PBEsol gives Y3ScIn4 (Im-3m) (on the lattice of Y3ScAl4) a near-Fermi-level density of states (DOS, window half-width ≈ 0.2 eV) of 0.394 states/eV per atom.
LDA gives V3Se2Te4 (P3m1) (in the ferromagnetic phase) a near-Fermi-level density of states (DOS, window half-width ≈ 0.2 eV) of 0.713 states/eV per atom, a spin polarization near the Fermi level of -17.14 % and a maximum spin magnetic moment on a single atom of 0.738 μ_B.